* bare (001)-oriented monoclinic HfO2, reconstructed, one impact of a neutral 25 eV Ar atom, normal incidence, impact parameter 1.65 Å to O (0.1 Å below the top) and 1.17 Å to another O (1.7 Å below the top), slab at 0 K: r2SCAN molecular dynamics (remark: the total energy wasn't well conserved; one trajectory, not a mean) kinetic energy of the retained atoms at the end of the 302 fs run 9.45 eV, final ΔE_pot (t = 302 fs) 10.00 eV, heat carried away to the surrounding material via damping during the entire 302 fs simulation 3.93 eV
* initially bare Ru(0001), after adding 15.9 O per nm², one impact of a neutral 25 eV Ar atom, incident along the normal, on a line that passes 0.79 Å from O 1.2 Å above the top and 0.77 Å from Ru at the top, slab at 0 K: r2SCAN molecular dynamics (remark: one trajectory, not a mean) kinetic energy of the retained atoms at the end of the 487 fs run 6.31 eV, final ΔE_pot (t = 487 fs) 6.35 eV, heat carried away to the surrounding material via damping during the entire 487 fs simulation 8.38 eV